First-principles data

LAK on r2SCAN geometries predicts that an O atom (bonded to 1 In and 3 Zn; 3.30 Å from the defect) at an O vacancy (charge +2; the missing O was bonded to 1 In, 1 Ga and 2 Zn; nearest metals Zn at 2.0 Å, Ga at 2.1 Å, In at 2.3 Å, Zn at 2.8 Å and Zn at 3.0 Å) in a-InGaZnO (In:Ga:Zn = 5:1:6) (remark: such values missed their lab check; a learned potential made the glass) has a quadrupole coupling C_Q of ¹⁷O of 4.08 MHz.